First-principles data

At the GGA-PBEsol level, Eu2PtAu in Fm-3m (-1.2% biaxial strain in the (001) plane) shows a computed band gap of 0.00 eV.